{"compound": "(1 0 0)-oriented tetragonal Co2NiSi6 surface", "space_group": "No. 139", "system": "t_film = 5.6 Å", "method": "GGA-PBE", "remark": "doubtful: it includes the strain energy of another functional's geometry", "surface formation energy [J/m²]": 1.64}
{"compound": "Ca2N", "space_group": "R-3m", "system": "(11-20) surface, 3.6 Å film", "method": "GGA-PBEsol", "surface formation energy [J/m²]": 0.68}
{"compound": "(11-20)-oriented trigonal Ga2BAs3 surface", "space_group": "No. 156", "system": "t_film = 3.9 Å", "method": "GGA-PBEsol", "remark": "doubtful: it includes the strain energy of another functional's geometry", "surface formation energy [J/m²]": 0.46}
{"compound": "(11-20)-oriented hexagonal ordered MgS0.25Se0.75 surface", "space_group": "No. 187", "system": "t_film = 4.5 Å", "method": "GGA-PBEsol", "surface formation energy [J/m²]": 0.44}
{"compound": "(1 0 0)-oriented orthorhombic titanium orthosilicate surface", "space_group": "No. 65", "system": "t_film = 6.3 Å", "method": "GGA-PBEsol", "remark": "doubtful: it includes the strain energy of another functional's geometry", "surface formation energy [J/m²]": 0.59}
{"compound": "(11-20)-oriented rhombohedral RuPdSi4 surface", "space_group": "No. 166", "system": "t_film = 6.0 Å", "method": "GGA-PBE", "surface formation energy [J/m²]": 1.15}
{"compound": "(11-20)-oriented rhombohedral CdNiSe2 surface", "space_group": "No. 160", "system": "t_film = 6.1 Å", "method": "GGA-PBE", "surface formation energy [J/m²]": 0.27}
{"compound": "IrCoAl2", "space_group": "Fm-3m", "system": "(110) surface, 12.4 Å film", "method": "GGA-PBEsol", "surface formation energy [J/m²]": 2.19}